compound & symmetry & case & functional & remark & result & experiment \\
\hline
ZrGeO4 & C2/c & - & GW (G₀W₀@r2SCAN) & - & calculated maximum gap around the Fermi energy 5.969 eV; calculated gap between the highest occupied and lowest unoccupied levels 5.969 eV & - \\
ordered Sr0.5Ca0.5UO4 & P2/m & neutral missing U atom (V_U) (site 1 of 2), 24-atom simulation cell & HSE06 hybrid DFT & doubtful & calculated maximum gap around the Fermi energy 3.014 eV & - \\
InGeTe3 & - & P at the Te position (P_Te) in a sheet, 16.7% P doping & DFT (PBEsol) & - & calculated maximum gap around the Fermi energy 0.631 eV; calculated gap between the highest occupied and lowest unoccupied levels 0.000 eV & - \\
Rb5NaO2Te & P4/mmm & - & HSE06 hybrid DFT & - & calculated maximum gap around the Fermi energy 1.639 eV; calculated gap between the highest occupied and lowest unoccupied levels 1.639 eV & - \\
orthorhombic perovskite BaTiO3 & - & neutral missing Ba atom (V_Ba), 30-atom simulation cell & HSE06 hybrid DFT & - & calculated maximum gap around the Fermi energy 2.508 eV; calculated gap between the highest occupied and lowest unoccupied levels 0.000 eV; net spin magnetisation per cell 2 μ_B; largest on-site spin moment 0.614 μ_B & undoped BaTiO3 (tetragonal perovskite): band gap = 3.2 eV (approximate value) \\
Ba3SrTa2O9 & P-3m1 & Re substituting for Ta, 1 in 4 & r2SCAN meta-GGA & - & calculated maximum gap around the Fermi energy 1.840 eV; calculated gap between the highest occupied and lowest unoccupied levels 0.000 eV & - \\
magnesium vanadium oxide (Mg3V2O8) & Cmce & Pb at the Mg position (Pb_Mg) (site 2 of 2), 1/6 substitution & DD-RSH-CAM & - & calculated maximum gap around the Fermi energy 4.755 eV; calculated gap between the highest occupied and lowest unoccupied levels 4.755 eV & undoped Mg3V2O8 (Cmce): optical gap = 3.85 eV (fundamental absorption boundary, optical absorption) \\
ordered Ga0.5Al0.5P0.75Sb0.25 & Amm2 & - & HSE06 hybrid DFT & - & calculated maximum gap around the Fermi energy 0.897 eV; calculated gap between the highest occupied and lowest unoccupied levels 0.897 eV & - \\
ordered AlP0.875As0.125 & Pm & Cd at the Al position (Cd_Al) (site 7 of 8), 1/32 substitution & DFT-LDA & - & calculated maximum gap around the Fermi energy 1.354 eV; calculated gap between the highest occupied and lowest unoccupied levels 0.000 eV & - \\
Nb4Co5Sb5 & I-4 & neutral Sb-on-Co antisite (7-fold site), 28-atom cell & rev-vdW-DF2 & doubtful: the moment doesn't fit the electron count, so bands are partly filled on this k-mesh & calculated maximum gap around the Fermi energy 0.289 eV; calculated gap between the highest occupied and lowest unoccupied levels 0.000 eV & - \\
BaFeTeO6 & P312 & - & r2SCANh & doubtful & calculated maximum gap around the Fermi energy 2.160 eV & - \\
ordered Cd0.8Zn0.2S0.8Te0.2 & Cm & neutral missing Cd atom (V_Cd) (site 2 of 4), 30-atom simulation cell & AK13 & - & calculated maximum gap around the Fermi energy 1.637 eV; calculated gap between the highest occupied and lowest unoccupied levels 0.000 eV & - \\
potassium zinc antimonide (KZnSb) & P-6m2 & Al at the Zn position (Al_Zn), 1/8 substitution & HSE06 hybrid DFT & - & calculated maximum gap around the Fermi energy 0.811 eV; calculated gap between the highest occupied and lowest unoccupied levels 0.000 eV & - \\
orthorhombic BeSiN2 & Pna21 & Au substituting for Be, 1 in 8 & optB86b-vdW & - & calculated maximum gap around the Fermi energy 3.555 eV; calculated gap between the highest occupied and lowest unoccupied levels 0.254 eV & - \\
BaH4O3 & Pmc2_1 & neutral missing H atom (V_H) (site 3 of 3), 32-atom simulation cell & vdW-DF & doubtful & calculated maximum gap around the Fermi energy 3.352 eV & - \\
In4GaAl2As7 & P1 & - & HSE06 hybrid DFT & - & calculated maximum gap around the Fermi energy 1.157 eV; calculated gap between the highest occupied and lowest unoccupied levels 1.157 eV & - \\